compound, space group, case, method, remark, substitution energy [eV]
wurtzite-stannite CZGS, Pmn2_1, "As substitutional on S (site 1 of 3), 1 in 16", SOGGA11, doubtful: it includes the strain energy of another functional's geometry, 1.05
As2S5 (arsenic(V) sulfide), Fdd2, "Se substitutional on S (next to 2 As), 1 in 30", DFT (PBEsol), -, 0.14
α′-Ag3In, Pm-3m, "Sr substituting for Ag, 1 in 24", DFT (r2SCAN), doubtful, 0.14
Pb2SeTe, Pm, "As substitutional on Te (site 3 of 3), 1 in 6", DFT (r2SCAN), doubtful, 1.19
Zr5Pb3, P6_3/mcm, "Hf substitutional on Zr (8-fold site), 1 in 20", hybrid DFT (HSE06), -, 0.39
hexagonal germanium oxide, -, "Pt substitutional on Ge, 1 in 9", r2SCAN+rVV10, doubtful: it includes the strain energy of another functional's geometry, 6.74
Rb3SbF6, R3, "Sn substitutional on Sb, 1 in 4", vdW-DF2, doubtful: it includes the strain energy of another functional's geometry, 0.34
TiRhCu4, F-43m, "Nb substituting for Ti, 1 in 4", DFT (r2SCAN), -, 0.23